compound; symmetry; method; energy separation of the spin-split valence bands [meV]; k-linear spin-splitting coefficient of the valence band [eV Å]; spin-splitting energy ΔE (CB) [meV]; SOC-induced spin-splitting parameter α (conduction band) [eV Å]
Cs2ThW3O12; R-3m; r2SCAN+SOC; 0.00; 0.00; 0.00; 0.00